Simulation summary

compound  symmetry  system  functional  remark  result
MgIn2As2  -  slab model of the (10-10) surface, about 10 Å thick (on the ordered crystal's own axes), with Ga for the outermost In  HSE06  doubtful  mean density of states in a window of roughly ±0.2 eV centred on E_F 0.462 states/eV per atom
ScIn2GaO6  Cm  neutral Ga-on-In antisite (site 1 of 2), 30-atom cell, from the pure elements  HSE06  doubtful: it includes the strain energy of another functional's geometry  formation energy -0.88 eV
Ga8Se5S3  P3m1  -  SevenNet-0+D3(BJ) (machine-learned potential)  -  G_Hill 14.32 GPa; aggregate Young's modulus Y (VRH) 36.64 GPa; C11 74.24 GPa; C12 28.70 GPa; C13 7.73 GPa; C33 36.27 GPa
TiPd7Cu4  P-3m1  -  PBEsol  -  mean density of states in a window of roughly ±0.4 eV centred on E_F 0.669 states/eV per atom
α-PbCl2-type manganese(II) fluoride(001) surface  -  6.9 Å film  r2SCAN+rVV10  not the ground state  highest spin moment of any atom 4.412 μ_B
Rb4NiO4  C2/m  neutral Rb vacancy (6-fold site), 36-atom cell  HSE06  -  mean density of states in a window of roughly ±0.4 eV centred on E_F 0.191 states/eV per atom; electron spin polarization in an energy window around E_F -77.70 %; net magnetic moment of the simulation cell (spin only) 9 μ_B; highest spin moment of any atom 1.168 μ_B
YCu3Al2  Cmmm  neutral Y-on-Cu antisite (12-fold site), 36-atom cell  HISS  -  mean density of states in a window of roughly ±0.4 eV centred on E_F 0.297 states/eV per atom
Pb7SnS6Se2  P2/m  Cl-for-S substitution (next to 4 Pb and 2 Sn), 1 in 12  PBEsol  -  computed HOMO-LUMO energy gap ΔE_HL 0.000 eV